| Compound | Symmetry | Case | Theory | Result |
|---|---|---|---|---|
| CuGaTeSe | I212121 | Pt on Cu's site | the study of a defect (r2SCAN+rVV10, along one configuration coordinate) | defect luminescence FWHM at room temperature 0.16 eV |
| BaSr₃Ti₄O₁₂ | I4mm | point defect In_Ti | the study of a defect (r2SCAN, along one configuration coordinate) | defect luminescence FWHM at room temperature 0.58 eV; defect electron-phonon coupling strength (Huang-Rhys S) 14.0 |